amorphous indium gallium zinc oxide with an atomic ratio of In:Ga:Zn = 2:2:1, O atom (of a hydroxyl; neighbours Zn at 2.00 Å (which has 4 O), In at 2.18 Å (6 O); H at 0.976 Å; 0.98 Å from the defect) at interstitial H (charge +1; as a hydroxyl; nearest metals Zn at 2.4 Å, Zn at 2.4 Å, In at 2.7 Å, In at 3.4 Å and Ga at 3.5 Å), 1 eV broadening, energy scale calibrated to ZnO's measured peak by r²SCAN with a full core hole (remark: not checked against measurements; a learned potential made the glass) -> O K-edge absorption cross section at the 1st of 3 peaks 1.16 Mb, oxygen K-edge photoabsorption cross section at peak 2 of 3 1.26 Mb, photoabsorption cross-section σ at the 3rd of 3 O K-edge peaks 0.43 Mb
AlN, P-for-N substitution (P$_{N}$), in its lowest form at each charge by HSE06 (remark: not checked against measurements) -> lowest eigenvalue of the elastic dipole tensor in charge state +1, with the Fermi level at the VBM (positive for lattice expansion) 18.5 eV, P$_{2}$ (principal elastic dipole components ordered P$_{1}$ ≤ P$_{2}$ ≤ P$_{3}$, positive = expansive), q = +1, E$_{F}$ = E$_{VBM}$ 19.0 eV, largest principal elastic dipole component, q = +1, Fermi level referenced to and set at the VBM (positive sign for lattice dilation) 19.0 eV
Zn at the Ru(0001)/TiN(111) coincidence interface with N-terminated TiN, one solute atom per 1.01 nm², matched at 16:13 surface cells, rotated by 13.9°, TiN strained by 0.3% and 0.3% by r2SCAN (remark: not checked against measurements; an idealized interface, with no sites tried inside the TiN) -> E$_{seg}$,min (from a bulk Ru substitutional site, negative if bound) -0.88 eV
amorphous indium gallium oxide with an atomic In:Ga ratio of 1:2, O atom (bonded to 2 In and 2 Ga; 2.76 Å from the defect) at interstitial H (charge -1; as H on metal; nearest metals In at 1.9 Å, In at 1.9 Å, Ga at 2.7 Å, Ga at 2.8 Å and Ga at 3.3 Å) by r2SCAN (remark: not checked against measurements; a learned potential made the glass; usually not the lowest form at this charge; without the cell's charged background, about 0.2 eV higher per unit of positive charge; with the core hole its sign may differ) -> initial-state O 1s core-level binding energy shift relative to the O average in the defect-free film 0.00 eV, O 1s binding energy shift in the initial-state approximation, relative to the same atom without the defect -0.14 eV
m-HfO$_{2}$, Cu-for-Hf substitution (Cu$_{Hf}$), charge 0, spin 1/2, about C1 symmetry, nucleus: Hf with 7 O at 2.04 to 2.24 Å, 2.09 Å from the atom with the most spin by HSE06 (remark: hardly checked against measurements for such a metal; a lower, rearranged state exists; the isotropic part lacks core polarization) -> ¹⁷⁷Hf Fermi contact hyperfine interaction -20.3 MHz, dipolar ¹⁷⁷Hf hyperfine coupling constant T (A∥ = a$_{iso}$ + 2T) -0.79 MHz
gaseous Ni(CO)2(OH2), name: aquadicarbonylnickel by ωB97M-V//ωB97X-D3(BJ) (remark: not checked against measurements; the double hybrid and the other functionals disagree) -> electron affinity (adiabatic, anion in loosely held pieces) 0.40 eV, anion VDE (anion is a weakly bound complex of fragments) 1.10 eV
Ir(CH$_{3}$CH(CH$_{2}$)CH$_{3}$)F$_{5}$ on Al/Ir-terminated IrAl(110) by rev-vdW-DF2 (remark: this method missed its lab check; a bond is so stretched that an adsorbate may be little more than its pieces; some starts fell apart, so it may be short-lived) -> formation energy (reference phases: Ir(s), CH$_{4}$(g), HF(g), H$_{2}$(g)) 2.83 eV
SiI$_{2}$CH$_{3}$* dissociation to SiICH$_{3}$* + I* at the (111) surface of copper by harmonic transition-state theory on optB88-vdW//rev-vdW-DF2 (remark: the same calculation in rev-vdW-DF2 missed its lab check on barriers; the saddle is mainly another motion than the bond's breaking; further bonds break past the saddle) -> log10 of the rate constant of the forward reaction in s⁻¹ at 200 °C 7.2, log10 of the rate constant of the forward reaction in s⁻¹ at 300 °C 8.5, log10 of the rate constant of the forward reaction in s⁻¹ at 400 °C 9.4, common logarithm of the rate constant of the back reaction in s⁻¹ per site, at 300 °C and unit coverages 13.1
neutral Si–Ge bond hydrolysis in SiH$_{3}$–GeH$_{3}$ (SiGe cluster model) in water, 3 further explicit waters, in pure water, direct path with no adduct by ωB97M-V/SMD//B3LYP-D4 (remark: this method missed its lab check; ωB97M-V's barriers for Ge and SiGe are far above those from measured etch rates) -> gas-phase electronic component of the free-energy barrier at 25 °C 141.5 kJ/mol, implicit solvation contribution to the free energy barrier at 25 °C -65.7 kJ/mol, contribution of the zero-point energy change to the free energy of activation at 25 °C -6.3 kJ/mol, ΔH‡_thermal (25 °C, excl. ZPE) -0.7 kJ/mol, entropy term (-TΔS) of the free energy barrier at 25 °C 39.1 kJ/mol
atomic F adsorbed on InP(100)-(2×2), ending in P dimers with one H each, coverage 0.72 per nm² by HSE06-D3//r²SCAN+rVV10 (remark: not checked against measurements; a bond of the surface opens) -> adsorbate binding energy E$_{b}$ (more negative = stronger binding) -3.02 eV, adsorption energy referenced to half a gas-phase F$_{2}$ molecule -2.24 eV
anatase TiO$_{2}$ co-doped with 1 Be and 2 Sb on Ti sites per 8 formula units, lowest arrangement found, stress-free, space group P1, the ideal anatase cell's axes a ≤ b by PBEsol (remark: the same calculation in PBEsol on the r2SCAN+rVV10 structure missed its lab check) -> optical dielectric constant along the a axis 5.31, electronic dielectric constant ε$_{∞}$ along b 5.38, optical dielectric constant along the c axis 5.17
isolated system of one neutral nitrogen atom and one neutral iridium atom, lowest electronic state found, classical scattering by the repulsive part of the potential, Ir striking N at rest, by laboratory energy by scalar-relativistic r²SCAN (remark: not checked against measurements) -> −(1/N)(dE/dx)_n at E = 1472 eV 487 eV Å², −(1/N)(dE/dx)_n at E = 4417 eV 936 eV Å², −(1/N)(dE/dx)_n at E = 14723 eV 1640 eV Å², −(1/N)(dE/dx)_n at E = 44169 eV 2360 eV Å²
amorphous InGaZnO$_{4}$, Ga atom (neighbours O at 1.80, 1.86, 1.86 and 1.92 Å; nearest metal Ga at 2.72 Å; 2.75 Å from the defect) at an O vacancy (charge +2; the missing O was bonded to 2 Ga and 1 Zn; nearest metals Ga at 1.6 Å, Zn at 1.9 Å, Zn at 2.5 Å, Ga at 2.8 Å and Zn at 3.1 Å) by HSE06 on r²SCAN geometries (remark: such values missed their lab check; a learned potential made the glass; includes a lasting rearrangement of the glass) -> nuclear quadrupole coupling constant C_Q of ⁷¹Ga 19.7 MHz, electric-field-gradient (EFG) asymmetry η 0.70
isolated system of one neutral mercury atom and one neutral bismuth atom, lowest electronic state found, relative to the separate atoms by scalar-relativistic LDA (remark: not checked against measurements) -> interaction energy at a separation of 1 Å 423.6 eV, interaction energy at a separation of 1.1 Å 271.6 eV
amorphous indium zinc oxide with an atomic In:Zn ratio of 1:1, O atom (neighbours Zn at 2.14 Å (which has 4 O), In at 2.22 Å (5 O), In at 2.26 Å (6 O), In at 2.28 Å (6 O); 3.08 Å from the defect) at an O vacancy (charge +1; the missing O was bonded to 4 In; nearest metals In at 1.9 Å, In at 2.2 Å, In at 2.7 Å, In at 2.7 Å and Zn at 3.1 Å) by r2SCAN (remark: a learned potential made the glass; it may ionize in a larger cell; this form is never the stable one in HSE06) -> atomic s spin population ρ$_{s}$ in the PAW sphere 0.005 electrons, on-site p spin magnetisation within the PAW radius 0.045 electrons
Rh_Ir in Ir(111) (site depth 2.2 Å) by RPBE on rescaled rev-vdW-DF2 geometries (remark: the same calculation in rev-vdW-DF2 missed its lab check on pure metals) -> ΔE$_{sub}$ (Rh from Rh(s), Ir to Ir(s)) -0.12 eV, segregation energy E$_{seg}$ with respect to the same type of site at a depth of 4.4 Å (negative if this site is favoured) -0.04 eV
an adlayer of NH on Si-terminated TiSi(210) (axes b < c < a), 0.97 nm² cell by optB88-vdW//rev-vdW-DF2 (remark: not checked against measurements; the surface itself rearranges) -> mean reaction energy per adsorbate for forming the adlayer from NH$_{3}$(g) and H$_{2}$(g), at 14.4 nm⁻² -0.44 eV, mean reaction energy per adsorbate for forming the adlayer from NH$_{3}$(g) and H$_{2}$(g), at 16.4 nm⁻² -0.35 eV, mean reaction energy per adsorbate for forming the adlayer from NH$_{3}$(g) and H$_{2}$(g), at 18.5 nm⁻² -0.14 eV
NHNH adsorbed on the Mo (111) facet by detailed balance with unit sticking on RPBE//rev-vdW-DF2 (remark: the same calculation in rev-vdW-DF2 missed its lab check on binding energies) -> log₁₀ of the desorption rate coefficient in s⁻¹ at 200 °C -5.9, log₁₀ of the desorption rate coefficient in s⁻¹ at 300 °C -1.9, log₁₀ of the desorption rate coefficient in s⁻¹ at 400 °C 0.8
substitutional N_O in the a-ZrO$_{2}$-based stack between TiN(001) electrodes, O excess 5.2 nm⁻², 2.0 Å from the electrode's outer plane at interface 1, at a site bonded to 1 Ti + 2 Zr, 8.6×10¹³ per cm² by r2SCAN (remark: one site in one model; only its sign was checked against measurements) -> ΔSBH for electrons (positive = increase in effective work function) 0.11 eV
AlH$_{2}$I on the Al-terminated (110) surface of Al$_{3}$Ti by RPBE//rev-vdW-DF2 (remark: the same calculation in rev-vdW-DF2 missed its lab check) -> adsorption energy ΔE$_{ads}$ (exothermic negative) -1.49 eV, E$_{f}$ [reference phases: Al(s), HI(g), H$_{2}$(g)] -1.61 eV
gas-phase dissociative ionization e⁻ + Ge(allyl)Me3 → GeMe3⁺ + allyl + 2 e⁻ by ωB97M-V//ωB97X-D3(BJ) (remark: not checked against measurements) -> thermochemical threshold at 0 K 9.02 eV
Mo in place of one Si atom 5.4 Å below the Sc-terminated ScSi(010) surface, axes c < a < b by rev-vdW-DF2 -> Mo z-coordinate relative to the top atoms of the clean slab (positive towards vacuum) -5.25 Å, Mo displacement from the ideal lattice site 0.14 Å, shortest Mo–Si distance 2.53 Å, shortest Mo–Sc distance 2.72 Å, atoms-in-molecules (AIM) charge of molybdenum -1.33 e, Δr$_{max}$ (host atoms) 0.10 Å
reaction Rh(Cp)* + H* → Rh* + CpH* on Rh(211) by harmonic transition-state theory on rev-vdW-DF2 (remark: this method missed its lab check on barriers; only an estimate, as no saddle converged) -> log10 of the site-normalized forward rate constant in s⁻¹ at unit coverages, 200 °C 3.6, log10 of the site-normalized forward rate constant in s⁻¹ at unit coverages, 300 °C 5.2, log10 of the site-normalized forward rate constant in s⁻¹ at unit coverages, 400 °C 6.4, common logarithm of the rate constant of the back reaction in s⁻¹ per site, at 300 °C and unit coverages 10.1
amorphous gallium zinc oxide with an atomic Ga:Zn ratio of 1:1, O vacancy (charge +1; the missing O was bonded to 2 Ga and 1 Zn; nearest metals Ga at 1.9 Å, Ga at 1.9 Å, Ga at 3.5 Å, Ga at 3.6 Å and Zn at 3.6 Å) by LAK on r²SCAN geometries (remark: not checked against measurements; a learned potential made the glass; the structure isn't a minimum in HSE06; this form is never the stable one in HSE06) -> In, Ga and H hyperfine-induced ESR width (SD of the full spectrum about its centre) 65.3 mT, root-mean-square width of the entire electron spin resonance spectrum arising from indium, gallium and hydrogen hyperfine interactions (neglecting the nucleus that broadens it most) 22.3 mT, normalized participation ratio of the spin density (~160-atom cell) 0.046
the aqueous cleavage of the Si-N bond of Si(NH2)F2-NH2 (a cluster model of silicon nitride) by HF2⁻, 3 further explicit waters, etchant at 1 mol/L, associative path by DLPNO-CCSD(T)/CBS//B3LYP-D4 plus ωB97M-V/SMD solvation (remark: this method missed its lab check) -> Gibbs energy ΔG at 25 °C of the third intermediate (an adduct) referenced to infinitely separated reactants -54.2 kJ/mol, G(TS4) − G(separated reactants) for Si-N cleavage at 25 °C -30.9 kJ/mol, ΔG(separated reactants → product complex) at 25 °C -105.6 kJ/mol
gaseous Rh(EtCp)(CO)⁻, doublet, anion of: carbonyl(ethylcyclopentadienyl)rhodium by ωB97X-D3(BJ) -> vibrational zero-point energy 3.994 eV
gaseous SbF, name: antimony monofluoride by ωB97M-V//ωB97X-D3(BJ) -> Sb 5p contribution to the orbital occupied by the extra electron at the optimized anion geometry 94 %, root-mean-square (RMS) radius of the orbital occupied by the extra electron in the geometry-optimized anion 2.0 Å
BN in P6$_{3}$mc, T2 (I3) stacking fault on (0001) by LDA on r²SCAN geometries -> change in electron potential energy across the fault in the direction of the cation face -0.084 eV
Al$_{0.83}$Sc$_{0.17}$N (wurtzite, compensated vacancies, cation sites 2.08% vacant, N sites 2.08% vacant), stress-free, one quasi-random Al39Sc8N47 cell by HSE06 (remark: the same calculation in r2SCAN+rVV10 missed its lab check) -> ion-clamped dielectric constant perpendicular to c 4.48, ε$_{∞}$ parallel to c 4.67
NH3 adsorbed on Ru(0001) precovered with 0.6 cymene per nm², 1.59 nm² cell, cymene: p-cymene by RPBE//rev-vdW-DF2 (remark: the same calculation in rev-vdW-DF2 missed its lab check on clean surfaces) -> adsorption energy ΔE$_{ads}$ (exothermic negative) -0.48 eV
CH$_{3}$CHC on Si-terminated C54-TiSi$_{2}$(111) by r²SCAN+rVV10//rev-vdW-DF2 (remark: the same calculation in rev-vdW-DF2 missed its lab check) -> E$_{form}$ using CH$_{4}$ gas and H$_{2}$ gas as references 3.16 eV
Al,Ge-codoped polar orthorhombic (Pca2_1) Hf$_{0.5}$Zr$_{0.5}$O$_{2}$ with Al on 6.25% and Ge on 3.12% of the cation sites and compensating vacancies on 1.56% of the O sites, stress-free, one quasi-random Zr15Hf14Al2GeO63 cell, single domain, axis 1 the long one and 3 along the polarization as counted from fluorite by PBEsol (remark: not checked against measurements; uncertain, as one strain is very soft) -> piezoelectric coefficient d$_{33}$ -2.0 pm/V, piezoelectric coefficient d$_{31}$ -6.7 pm/V, piezoelectric coefficient d$_{32}$ -2.4 pm/V, piezoelectric coefficient d$_{15}$ -8.5 pm/V, piezoelectric coefficient d$_{24}$ 14.4 pm/V